Calculated properties

Ge, Ti_Ge, minimum-energy configuration at every charge state by r²SCAN → relaxation volume of the defect with charge 0 7.7 Å³, slope of the defect formation energy versus biaxial strain in the (001) plane (tensile positive) for charge state 0 -45 meV/%, formation energy change per unit tensile strain under [110] uniaxial stress, defect charge 0 -22 meV/%
alpha-Al₂O₃ (R3̄c, no. 167), Ni_Al, minimum-energy configuration at every charge state by DD-r2SCAN (remark: not checked against measurements) → relaxation volume of the defect with charge 0 1.2 Å³